At the PBE0-D3(BJ)/SMD//B3LYP-D4 with no outer waters level, the aqueous equilibrium [Ni(H2O)6]²⁺ + C4H4NO2⁻ ⇌ [Ni(C4H4NO2)(H2O)5]⁺ + H2O (ligand, in any protonation state: succinimidate) (remark: the same calculation in ωB97M-V/SMD missed its lab check; the method's mean absolute error on like measurements is 8.8 log units) shows a log10 of the stability constant at 25 °C of 12.2. At the ωB97M-V/SMD//B3LYP-D4 with 12 explicit outer waters plus a DLPNO-CCSD(T) correction found without them level, the aqueous equilibrium [SnF3]⁻ + F⁻ ⇌ [SnF4]²⁻ (remark: the same calculation in ωB97M-V/SMD missed its lab check; the method's mean absolute error on like measurements is 2.3 log units) shows a log10 of the stability constant at 25 °C of -1.5.